First-principles data

a free-standing (110) film of 6 cation layers cut from rutile (P42/mnm) TiO2, 2×1 cell, bare, doped with 1 La for Ti and 1 interstitial H per 38 Å² cell, dopants in the middle layers by r2SCAN+rVV10 (remark: not checked against measurements) -> mean change on doping in the bond vectors of cation layer 1 (counted from the surface, mean of both faces) 0.04 Å, mean change on doping in the bond vectors of cation layer 2 (counted from the surface, mean of both faces) 0.10 Å, mean change on doping in the bond vectors of cation layer 3 (counted from the surface, mean of both faces) 0.30 Å
bare Al(111), ordered monolayer of the phosphonic acid C6H6F9O3P (R-PO(OH)2 → RPO3H* + ½ H2, R = 1H,1H,2H,2H-perfluorohexyl), 3.63 molecules per nm², 1 per cell by optB88-vdW on rev-vdW-DF2 geometries (remark: this kind of calculation missed its lab check; such changes were mostly too negative; noisy by about 0.05 eV; a thicker slab binds a little more weakly) -> change in work function on coating -0.02 eV
clean C54 TiSi2(001) surface, N atom (bonded to 2 C and W) of intact adsorbed W(NtBu)2(NMe2)2, coverage 0.64 per nm² by PBEsol ΔSCF on r2SCAN+rVV10 geometries (remark: its lab check passed, but had no case like this; the thin slab distorts; the surface is metastable, as it has a lower form; partly dissociated, with a bond stretched by over 18%; a bond of the surface opens) -> core-level N 1s binding energy (from the Fermi level, calibrated to one measured line) 397.88 eV
rutile germanium oxide, Fe-for-Ge substitution (Fe_Ge) by hybrid DFT (HSE06) -> distance from the Fe atom to its nearest neighbour, O (charge +1) 1.83 Å, displacement of the Fe atom from the lattice site (charge +1) 0.00 Å, distance from the Fe atom to its nearest neighbour, O (charge 0) 1.86 Å, displacement of the Fe atom from the lattice site (charge 0) 0.00 Å, distance from the Fe atom to its nearest neighbour, O (charge -1) 1.96 Å, displacement of the Fe atom from the lattice site (charge -1) 0.00 Å
the gas-phase ion-pair formation e⁻ + AsMe2(NiPr2) → AsMe(NiPr2)⁺ + CH3⁻ + e⁻ by PBE0-D3(BJ)//ωB97X-D3(BJ) (remark: not checked against measurements) -> thermochemical threshold energy at 0 K 8.72 eV
AlH(CH3)Cl + H2 → AlH2Cl + CH4 (gas-phase protonolysis) by PBE0-D3(BJ)//ωB97X-D3(BJ) (remark: the same calculation in ωB97M-V missed its lab check on activation energies) -> activation enthalpy at 298 K (from separated reactants, singlet path) 106.4 kJ/mol
α-Ga2O3 (R-3c), Co on Ga's site by DD-RSH-CAM (remark: this method missed its lab check on levels) -> emission width at 300 K (hole capture at charge -1) 0.72 eV
two WSSe layers in AbA AbA stacking, the top one S-W-Se and the bottom one Se-W-S from below, under a vertical pressure of 8 GPa, sites lettered from the bottom, anions in capitals by optB86b-vdW (remark: not checked against measurements; sensitive to the choice of valence shells) -> energy (enthalpy) relative to AbA BcB stacking 334.25 meV per unit cell, interlayer spacing between the facing atomic planes 3.111 Å
the reaction HI* → H* + I* on Ru(0001) precovered with 0.6 cymene per nm², 1.59 nm² cell, cymene: p-cymene by r2SCAN+rVV10//rev-vdW-DF2 (remark: the same calculation in rev-vdW-DF2 missed its lab check on clean surfaces' barriers; the path may rise further; only an estimate, as no saddle converged) -> reverse activation barrier from the separately adsorbed products 2.66 eV
aqueous cleavage of the Hf-O bond of Hf(OH)3-OY(OH)2(H2O) (a cluster model of doped or mixed HfO2) by F⁻, 3 further explicit waters, etchant at 1 mol/L, a path on which the metal first binds the new group by PBE0-D3(BJ)/SMD//B3LYP-D4 (remark: this method missed its lab check; includes the metal's uptake of water; the metal may hold too few waters; forms with a further bridge, which can be much lower, were left out) -> Gibbs energy of the reactant complex relative to the separated reactants (25 °C) -65.9 kJ/mol, Gibbs energy of the first transition state relative to the separated reactants (Hf-F forms, 25 °C) -29.2 kJ/mol, Gibbs energy of the intermediate relative to the separated reactants (with the bond whole and a new group other than water on the metal, 25 °C) -80.1 kJ/mol, Gibbs energy of the second transition state relative to the separated reactants (Hf-O breaks, 25 °C) -37.9 kJ/mol, Gibbs energy of the product complex relative to the separated reactants (25 °C) -66.4 kJ/mol
pristine GaN(10-10), O atom (bonded to C) of intact adsorbed CoCp(CO)2, coverage 1.01 per nm² by PBEsol ΔSCF on r2SCAN+rVV10 geometries (remark: not checked against measurements) -> core-level O 1s binding-energy shift (relative to O bonded to C in gaseous CoCp(CO)2) -0.80 eV
a single W adatom on Au(111) under 3% of biaxial tension by r2SCAN+rVV10 (remark: the adatom is metastable, as it's lower once it enters or rearranges the surface) -> distance to the nearest Au atom (at its lowest site) 2.51 Å, height above the clean surface's outermost atom (at its lowest site) 1.26 Å, Bader charge (at its lowest site) 0.89 e, magnitude of its Hirshfeld spin moment (at its lowest site) 2.88 μB